First-principles data

* hydroxylated hexagonal La2O3(0001), with 10.0 OH per nm², C atom (in C9H24HfN3; bonded to 3 H and N; one of 3 alike) of the adsorbed product of the step O-H* + Hf(NEtMe)4 → O-Hf(NEtMe)3* + HNEtMe, coverage 0.83 per nm²: HSE06 ΔSCF on r²SCAN+rVV10 geometries (remark: its lab check passed, but had no case like this; one of several forms of this termination; the surface is metastable, as it has a lower form; the product may have lower forms; a little less sure, as it converged slowly) EB(C 1s) (adsorbate-free surface E_vac = 0, calibrated to one experimental line) 289.38 eV
* β-Ga2O3 [C2/m, No. 12], Se-for-O substitution (SeO), charge +1, spin 1/2, on the O site with 3 Ga at a mean 1.91 Å, about C1 symmetry, nucleus: Ga with 5 O at 1.91 to 2.07 Å and 1 Se at 2.51 Å, 2.51 Å from the atom with the most spin: hybrid DFT (HSE06) (remark: this charge is never the stable one) CQ(⁶⁹Ga) -6.81 MHz, nuclear quadrupole coupling asymmetry η 0.81, ∫(ρ↑ − ρ↓) dV over the atom's Voronoi cell 0.041 electrons, l = 0 projected spin population in the atom's PAW sphere 0.002 electrons, site-projected net spin of p character (PAW sphere) 0.010 electrons, integrated d spin density inside the atomic PAW sphere 0.011 electrons
* wurtzite GaN alloyed with Nd at 33.3% of the cation sites, fully relaxed, single Ga32Nd16N48 SQS, single domain: DFT (LDA) (remark: the same calculation in r2SCAN+rVV10 missed its lab check) d33 piezoelectric coefficient 14.3 pm/V, d31 piezoelectric coefficient -8.0 pm/V, d15 piezoelectric coefficient -11.0 pm/V, film piezoelectric modulus d33,f under substrate clamping, along c 6.18 pm/V
* unsupported 6-cation-layer ZrO2 (001) slab cleaved from the monoclinic P21/c phase, 2×1 in-plane supercell, bare slab, 2 Ga replacing Zr plus 1 O vacancy in a 54 Å² cell, dopants in the film's middle layers: r²SCAN+rVV10 (remark: not checked against measurements; the doped film is only metastable) mean change on doping in the bond vectors of cation layer 1, counted from the surface, mean of both faces 0.14 Å, mean change on doping in the bond vectors of cation layer 2, counted from the surface, mean of both faces 0.19 Å, mean change on doping in the bond vectors of cation layer 3, counted from the surface, mean of both faces 0.43 Å
* alpha-GaN, vacancy-Be pair (VN–BeGa), spin-polarized, total moment 0 μB at charge state +2 and 1 μB at charge state +1: DD-r²SCAN (remark: one charge is never the lowest (negative U); such values missed their lab check) vertical luminescence energy for conduction-band electron capture, initial defect charge +2 1.31 eV, vertical photoionisation energy for electron release from charge state +1 3.33 eV, photon energy of vertical emission on hole capture at charge +1, if radiative 0.36 eV, vertical hole photoionization energy of the defect in charge state +2 2.38 eV
* zinc-blende ZnS [F-43m, No. 216], Au-for-Zn substitution (AuZn), spin-polarized, total moment 2 μB at charge state +1 and 1 μB at charge state 0: DD-r²SCAN (remark: such barriers missed their lab check, and real ones can be far lower) Marcus barrier for hole capture in charge state 0 0.03 eV
* Ir(acac)(CO)2* → Ir(CH3C(O)CC(CH3)O)(CO)2* + H* on Ir(211) with 7.7 preadsorbed O atoms per nm², 1.82 nm² cell, acac: acetylacetonate: rev-vdW-DF2 C-H separation at the saddle point for the dissociating bond 1.51 Å, absolute value of the transition-state imaginary frequency, frozen slab 766 1/cm, net adsorbate charge at the transition state from Bader analysis 0.17 e, ΔE_ZPE‡ for the forward reaction -0.16 eV
* 4H-SiC [P63mc], Mg on Si's site, 4H polytype, charge -1, nearly C3v symmetry, local vibrational mode: the highest of 4, mostly of atoms other than the defect's Mg, in a phonon gap: HSE06 at r²SCAN's lattice (remark: its lab check passed, but had no case like this) harmonic vibrational frequency (96-site supercell, single k-point) 705 1/cm
* face-centered cubic Ag, V_Ag-mediated Sn_Ag diffusion, path: the lowest for long-range travel: RPBE (remark: a rival form or path lies close; the same calculation in PBEsol missed its lab check) activation volume for migration (positive when the barrier increases with pressure) 3.9 Å³, rate of change of the diffusion barrier with equibiaxial tensile strain in the (111) plane, lowest value over orientations -23 meV/%, biaxial strain sensitivity of the activation energy for migration, (111) plane, tension positive, signed maximum over orientations -18 meV/%, (∂Em/∂ε)_min over orientations, uniaxial stress along [100], tension positive -47 meV/%, largest (most positive) strain coefficient of the migration energy among orientations, under uniaxial tension along [100] 19 meV/%
* baddeleyite-type HfO2, interstitial W atom (W_i), spin-polarized, total moment 1 μB at charge state +5 and 0 μB at charge state +4: DD-r²SCAN (remark: the spin is unsure; an unsure charge correction; such values missed their lab check) vertical luminescence energy for conduction-band electron capture, initial defect charge +5 3.38 eV, vertical photoionisation energy for electron release from charge state +4 5.12 eV
* an O vacancy with added F near the interface of amorphous Al2O3 on amorphous SiO2, 2.6 Å into the amorphous Al2O3 from interface 1: DFT (r2SCAN) (remark: one site in one model; the glass itself may hold the carrier; includes a wider rearrangement of the stack; the same calculation in HSE06 missed its lab check) +1/-1 trap level above the valence band edge of amorphous Al2O3 3.79 eV
* cubic Rh [Fm-3m, No. 225], aluminum as a solute on the (111) face, (332) vicinal, no reconstruction, step B (close-packed, triangular microfacet), 12.3 Å terraces, 1 Al/8.0 Å of step, vs. first-layer Al_Rh at mid-terrace: DFT (PBEsol) (remark: not checked against measurements) substitutional site energy at a step-edge Rh position -0.21 eV, site energy for substitution of a top-layer Rh atom at the foot of the step 0.23 eV, site energy as a step-attached adatom (extra Rh atom referenced to the bulk) 0.27 eV, relative energy of the adatom-on-terrace configuration (additional Rh atom taken at the bulk energy per atom) 1.20 eV
* zinc-blende GaP [F-43m, No. 216], Au-for-Ga substitution (AuGa), charge -1, spin 1/2, about Cs symmetry, nucleus: Ga with 4 P at 2.35 to 2.38 Å, 5.87 Å from the atom with the most spin, mean of 2 alike: DD-PBE0 on HSE06 geometries (remark: the isotropic part lacks core polarization) A_iso(⁶⁹Ga) 34.6 MHz, b(⁶⁹Ga) (axial hf term, A∥ = a + 2b) 5.42 MHz
* cubic OsAl intermetallic [Pm-3m, No. 221], free-standing (110) slab, 2.33 nm thick,, 11-atomic-layer-thick film: PBEsol on rescaled r²SCAN geometries (remark: not checked against measurements) formation energy per atom relative to the parent bulk crystal at 0 K 0.195 eV per atom, effective surface energy γ_eff at 0 K (excess energy per nominal area) 2.71 J m-2
* gaseous InMe(tBu), name: (tert-butyl)(methyl)indium: binary-encounter-Bethe (BEB) theory on G0W0 levels//ωB97X-D3(BJ) (remark: not checked against measurements) electron collisional ionisation rate coefficient in a Maxwellian plasma with kT_e = 2 eV 1.2e-15 m³/s, electron collisional ionisation rate coefficient in a Maxwellian plasma with kT_e = 3 eV 6.6e-15 m³/s, electron collisional ionisation rate coefficient in a Maxwellian plasma with kT_e = 5 eV 3.4e-14 m³/s, electron collisional ionisation rate coefficient in a Maxwellian plasma with kT_e = 10 eV 1.6e-13 m³/s
* bare Si(001)-2×1, band of the wag of SiH2 bonded to C and Ge (mixed with the rock of CH3 bonded to Si; Si-C stretch of CH3 bonded to Si; one mode per cell) at the reacting site after the step SiH3CH3(g) → SiH2CH3* + H* (at neighbouring atoms of two dimers in one row (bare Si and bare Ge)), cell area 2.4 nm²: DFT (PBEsol) (remark: not checked against measurements; the product may have lower forms) IR intensity per cell with the field normal to the surface 7.3 km/mol